Task: estimate the HSE12 result for the Sc-Rh-Ni compound ScRhNi₂ (space group P4/mmm, #123) (remark: doubtful: it relaxed to a cell whose proportions differ from the given one's by over 8%).
Answer: electronic DOS in a window of about ±0.4 eV centered on the Fermi energy 0.244 states/eV per atom, spin polarisation near the Fermi level -20.65 % and largest on-site spin moment 0.835 Bohr magnetons

Task: estimate the r²SCAN+D3(BJ) result for K2AlInO4 (space group P2/m).
Answer: volume 12.7 Å^3/atom

Q: What does hybrid DFT (HSE06) give for the Ag-Al compound Ag₄Al₃ (space group Immm, #71)?
A: The formation energy per atom is -0.06 eV per atom.

Q: What does hybrid DFT (HSE06) give for tantalum nickel boride (TaNiB₄) (space group Cmmm, #65)?
A: The electronic DOS in a window of about ±0.4 eV centered on the Fermi energy is 0.242 states/eV per atom.

Task: estimate the optB88-vdW result for the Y-Sc-Cd-Ag compound YScCdAg (space group F4̄3m, #216).
Answer: volume 23.1 Å^3/atom

Q: What does DFT-PBEsol give for InB₂P₂Sb (space group P3m1, #156)?
A: The electronic DOS in a window of about ±0.2 eV centered on the Fermi energy is 0.175 states/eV per atom, the modulus of rigidity (Hill average) is 47.33 GPa, the Hill-averaged Young's modulus is 121.0 GPa, the single-crystal elastic constant C11 is 138.1 GPa, the single-crystal elastic constant C12 is 57.23 GPa and the single-crystal elastic constant C13 is 53.44 GPa.

Q: What does hybrid DFT (HSE06) give for CrIn4 (space group Im-3m)?
A: The electronic DOS in a window of about ±0.2 eV centered on the Fermi energy is 0.099 states/eV per atom.

Q: What does DFT-PBEsol give for ordered In₀.₂₅Al₀.₇₅P₀.₅Sb₀.₅ (space group Cm, #8) (sheared by +2.25% between the [010] and [001] axes)?
A: The lowest optical phonon frequency at Γ (imaginary shown as negative) is 41.57 cm^-1.

Task: estimate the DFT (r2SCAN) result for the Ta-W compound TaW (space group P2₁/m, #11).
Answer: D_calc 18.02 g/cm^3, avg. NN distance rNN 2.764 Å, unit cell dimension a 2.825 Å, lattice constant b 4.546 Å, cell length c 5.327 Å and β angle of the conventional unit cell 100.7 deg

Task: estimate the rVV10 result for TaV3S4Se4 (space group P3m1).
Answer: lowest optical phonon frequency at Γ (imaginary shown as negative) 14.48 cm^-1

Task: estimate the PBE0+SOC result for Al₂GeS (space group I4̄2d, #122) (-1.5% (110) biaxial strain, out-of-plane dimension fixed) (remark: without LO-TO splitting).
Answer: highest Γ-point phonon frequency 413 cm^-1

Q: What does r²SCAN+rVV10+SOC give for ordered Cd₀.₈Hg₀.₂Se₀.₂Te₀.₈ (space group I4̄m2, #119)?
A: The theoretical minimum direct band gap is 0.434 eV.

Task: estimate the DFT (r2SCAN) result for MgSbSe2I (space group C2/m).
Answer: unit cell dimension a 13.54 Å, lattice constant b 4.058 Å, cell length c 10.35 Å, D_calc 5.033 g/cm^3, avg. NN distance rNN 2.702 Å and β angle of the conventional unit cell 91.67 deg

Q: What does WC give for ordered Ba₀.₅Ca₀.₅ (space group P6₃/mmc, #194)?
A: The volume is 48.4 Å^3/atom.

Q: What does hybrid DFT (HSE06) give for ordered Mg₀.₂₅Cd₀.₇₅S₀.₂₅Se₀.₇₅ (space group R3m, #160) (+1% (0001) biaxial strain)?
A: The unit cell dimension a is 4.308 Å, the cell length c is 41.44 Å, the D_calc is 4.715 g/cm^3, the avg. NN distance rNN is 2.596 Å, the shortest Mg–X distance (X in the first shell) is 2.580 Å and the longest Mg–X distance (X = first-shell neighbor) is 2.605 Å.

Task: estimate the DFT-PBEsol result for ordered Mg₀.₂₅Cd₀.₂₅Zn₀.₅Te (space group R3m, #160).
Answer: electron effective mass 0.09 m_e

Task: estimate the hybrid DFT (HSE06) result for the Sr-Ag-Al-Sn compound Sr₆Ag₃AlSn₂ (space group C2, #5).
Answer: electronic DOS in a window of about ±0.4 eV centered on the Fermi energy 0.519 states/eV per atom

Q: What does PET-MAD-S 1.6 (machine-learned potential) give for ordered TiSi₀.₇₅Ge₀.₂₅ (space group Cmmm, #65)?
A: The formation energy per atom is -0.52 eV per atom.

Task: estimate the DFT (LDA) result for yttrium zirconium palladium antimonide (YZrPd₂Sb₂) (space group P3̄m1, #164).
Answer: electronic DOS in a window of about ±0.2 eV centered on the Fermi energy 0.626 states/eV per atom

Q: What does r²SCAN+D3(BJ) give for Sr₂CdO₂ClBr (space group I4mm, #107)?
A: The direction-averaged hole mass mh (harmonic mean) is 0.619 m_e.

Q: What does hybrid DFT (HSE06) give for Ba4NiZn (space group P4/mmm)?
A: The theoretical band gap is 0.00 eV.

Task: estimate the PET-MAD-S 1.6 (machine-learned potential) result for the Ta-Nb-Ag compound TaNbAg (space group P4/nmm, #129).
Answer: compression modulus 134 GPa

Task: estimate the DFT-PBEsol result for the La-Ni-Ga compound LaNi₂Ga₂ (space group I4/mmm, #139) (using the LaAg₂Ga₂ cell parameters).
Answer: electronic DOS in a window of about ±0.2 eV centered on the Fermi energy 0.850 states/eV per atom

Task: estimate the SevenNet-0+D3(BJ) (machine-learned potential) result for osmium ruthenium iron phosphide (OsRuFe₂P₈) (space group C2/m, #12) (+2% [001] uniaxial strain, lateral dimensions fixed).
Answer: lowest optical phonon frequency at Γ (imaginary shown as negative) -156.9 cm^-1